a-HfO₂ on a-Al₂O₃, Al atom (bonded to 3 O at 1.84 to 1.85 Å; 1.8 Å from the defect's centre; at the interface) at an O vacancy (charge 0; 0.5 Å into the amorphous HfO2 from the interface) in a stack by HSE06 ΔSCF (remark: atoms' shifts narrowly missed their lab check; one small model of the interface; the frozen core made Al's shifts 12% off in test molecules) -> Al 2p chemical shift relative to the same atom in the absence of the defect -1.29 eV
Al₀.₂₅Ga₀.₇₅N coherently grown on (0001)-oriented GaN, Al atom (bonded to 3 N at 1.87 to 1.90 Å; 1.9 Å from the defect's centre; 6.2 Å into the Al0.25Ga0.75N from the interface at the N face (000-1) of GaN) at an N vacancy (charge 0; spin moment 1 μB; 6.1 Å into the Al0.25Ga0.75N from the interface at the Ga face (0001) of GaN) in a stack by HSE06 ΔSCF (remark: atoms' shifts narrowly missed their lab check; one small model of the interface; the alloy is an ordered stand-in; the mean of any spin-split line; includes a move of the unpaired electrons, which photoemission may not show; the frozen core made Al's shifts 12% off in test molecules) -> ΔE_B(Al 2p) with respect to the mean E_B inside the Al₀.₂₅Ga₀.₇₅N without the defect 0.01 eV
Al₂O₃ on the cation-terminated (001) face of In₀.₅Ga₀.₅As, Al atom (bonded to 4 O at 1.69 to 1.97 Å; 2.8 Å from the defect's centre; 3.4 Å into the amorphous Al2O3 from the interface) at an O vacancy (charge +2; 0.8 Å into the amorphous Al2O3 from the interface) in a stack by r2SCAN ΔSCF on HSE06 geometries (remark: atoms' shifts narrowly missed their lab check; one small model of the interface; the alloy is an ordered stand-in; atoms move off their sites; the frozen core made Al's shifts 12% off in test molecules) -> Al 2p binding energy shift relative to the average inside the defect-free amorphous Al₂O₃ 0.81 eV
Al₂O₃/Al₀.₂₅Ga₀.₇₅N(0001) stack, Al atom (bonded to 4 O at 1.77 to 1.90 Å and 1 F at 1.96 Å; bonded to the added F; 1.8 Å into the amorphous Al2O3 from the interface at the Ga face (0001) of Al0.25Ga0.75N) at a Ga dangling bond (backed by three N) with added F (charge 0; 0.2 Å into the Al0.25Ga0.75N from the interface at the Ga face (0001) of Al0.25Ga0.75N) in a stack by PBEsol ΔSCF on HSE06 geometries (remark: atoms' shifts narrowly missed their lab check; one small model of the interface; the glass has partly ordered; the frozen core made Al's shifts 12% off in test molecules; includes this model's interface dipole) -> ΔE_B(Al 2p) with respect to the mean E_B inside the Al₀.₂₅Ga₀.₇₅N without the defect 1.10 eV, initial-state (IS) core-level shift ΔE_IS of Al 2p, with the mean binding energy inside the defect-free Al₀.₂₅Ga₀.₇₅N taken as zero 0.43 eV, Al 2p core-level shift due to final-state screening, measured from the interior average of the Al₀.₂₅Ga₀.₇₅N with the defect absent 0.67 eV